{"formula": "InGaZnO4 in a low-density amorphous state at 5.53 g/cm³", "case": "Ga atom (bonded to 4 O; 3.05 Å from the defect) at an O vacancy holding one H (charge -1; as H on metal; the missing O was bonded to 1 Ga and 2 Zn; nearest metals Ga at 1.8 Å, Zn at 2.1 Å, Zn at 2.6 Å, In at 2.9 Å and Ga at 3.1 Å)", "xc": "LAK on r2SCAN geometries", "remark": "such values missed their lab check; a learned potential made the glass; the structure isn't a minimum in HSE06; it may ionize in a larger cell; metals trap two of the electrons, and in HSE06 such forms are almost never as stable as charge +1; includes a lasting rearrangement of the glass", "NQCC C_Q for Ga-71 [MHz]": -12.8}